crystal, case, method, remark, energy relative to the polar o-phase (Pca2_1) film [meV per formula unit]
antipolar Pbca-HfO2 with 6.25% of the host cations replaced by yttrium and 1.56% of the oxygen sites left vacant to compensate, "epitaxial constraint: polar phase (001), biaxial strain +2%, orientation of lowest energy for this phase, 1 SQS, Hf30Y2O63", HSE06 on r2SCAN+rVV10 geometries, not checked against measurements, -12.7
antipolar Pbca-HfO2 with 6.25% of the host cations replaced by strontium and 3.12% of the oxygen sites left vacant to compensate, "epitaxial constraint: polar phase (111), biaxial strain +2%, orientation of lowest energy for this phase, 1 SQS, Hf30Sr2O62", DFT-PBEsol, not checked against measurements; the polar phase is strongly distorted, -8.6
"vacancy-compensated Er-doped Pca2₁ ZrO2, Er on 6.25% of cation sites and vacancies on 1.56% of O sites", "epitaxial constraint: polar phase (111), biaxial strain -2%, orientation of lowest energy for this phase, 1 SQS, Zr30Er2O63", HSE06 on r2SCAN+rVV10 geometries, not checked against measurements, -0.6
"ZrO2, polar orthorhombic phase (Pca21)", "in-plane lattice fixed to the polar phase's (011) plane at +1% biaxial strain, most stable orientation of this phase", DFT-PBEsol, not checked against measurements, 0.0